DFT results

compound, symmetry, functional, ΔEf [eV atom⁻¹]
monoclinic AsB₄BiPSb, "Pm, no. 6", PBEsol, 0.3